DFT results

compound, symmetry, functional, result
YSc2Sb, Cmcm, r2SCAN+rVV10, largest sphere-integrated spin magnetic moment 0.40 Bohr magnetons; energy of the lowest competing magnetic order relative to the lowest altermagnetic order -8.0 meV per magnetic atom
Zr3AgO, Cmcm, r²SCAN, elastic constant C44 56.8 GPa; elastic constant C55 70.4 GPa; elastic constant C66 61.2 GPa
TlGdMnS3, Cmcm, r2SCAN+rVV10, "number of electrons in occupied 3d states per Mn atom 5.3; manganese 3d band centre (filled states only, valence band top at zero) -2.58 eV; number of electrons in occupied 3p states per S atom 4.8; sulfur 3p band centre (filled states only, valence band top at zero) -2.43 eV"
Ge2TeSe, R-3m, r²SCAN, "tellurium 5p band centre (filled states only, valence band top at zero) -3.34 eV; number of electrons in occupied 4p states per Se atom 4.3; selenium 4p band centre (filled states only, valence band top at zero) -3.66 eV"
Hf2SeS2, Immm, r²SCAN, number of electrons in occupied 5d states per Hf atom 3.0; number of electrons in occupied 4p states per Se atom 4.6; occupied Se 4p band centre relative to EF -4.35 eV; number of electrons in occupied 3p states per S atom 4.5; occupied S 3p band centre relative to EF -5.13 eV
CoPdAs, P4/nmm, r²SCAN, R(450 nm) 46 %; R(550 nm) 49 %; R(633 nm) 50 %; R(650 nm) 51 %
Cs3BaMg2Br9, P-3m1, HSE, calculated direct band gap 4.97 eV; calculated band gap in the presence of spin-orbit coupling 4.78 eV; calculated spin-orbit-corrected direct band-gap energy 4.89 eV
Ti2Pt2In, P4/mbm, r²SCAN, mean Ti Bader volume 9.9 Å3; mean Pt Bader volume 22.8 Å3; mean In Bader volume 20.1 Å3